Calculations on Nb2CS in P-6m2, hexagonal with r2SCAN yield a density of 7.05 g cm⁻³, an energy of cohesion of 6.66 eV/atom and an electronic DOS g(E_F) of 0.232 per eV per atom.
Calculations on AgPdY2 in Fm-3m, cubic with PBEsol yield an average volume per atom of 21.8 Å3/atom.
With HSE06, we obtain for As2Te2Se in R-3m a theoretical min. direct gap of 0.78 eV.
Calculations on MoLiO3 in P-1, triclinic with r2SCAN yield an average volume per atom of 10.6 Å3/atom.
Calculations on sodium zinc fluoride in R3c, rhombohedral with DD-r²SCANH with spin-orbit coupling yield a theoretical band gap E_g of 10.15 eV.
Calculations on LiMgIrAl in F-43m with PBEsol yield a resistivity ρ at 300 K of 5.9 μΩ·cm.
Calculations on CaYAgS3 in R3m with r2SCAN yield an energy relative to the most stable decomposition products of 30 meV per atom.
Calculations on K2Ge2O5 in Cc with r²SCAN+rVV10 yield a total magnetic moment per atom of 0.00 Bohr magnetons per atom.
With r²SCAN, static, by perturbation theory, we obtain for hemimorphite (Zn4Si2O7(OH)2·H2O) a static Kurtz–Perry coefficient d_KP of 0.30 pm/V and a directional maximum of static d_SHG for like polarizations of 0.69 pm/V.
With r2SCAN, we obtain for Au4Ba2H in P-6m2, hexagonal a resistivity ρ at 300 K of 33.9 μΩ·cm.
With r2SCAN, we obtain for ULu6O12 in R-3, rhombohedral a density of 9.69 g cm⁻³, an energy relative to the most stable decomposition products of -15 meV per atom and an energy of cohesion of 7.25 eV/atom.
Calculations on LiBeVO4 in Cmcm (temperature: 300) with r2SCAN yield a lattice contribution to the c-axis thermal conductivity at 300 K from Boltzmann transport theory at the r2SCAN level of 15.05 W/(m K).